r²SCAN, at 300 K with vibrations predicts that LiTi2N3 (space group Cmcm) has a volume at 300 K with vibrations by r2SCAN of 11.28 Å³ per atom.
r2SCAN meta-GGA gives VMoO5F (space group Pc, No. 7) a density of 3.99 g/cm³, an energy above competing phases of 29 meV/atom and a cohesive energy of 5.50 eV/atom.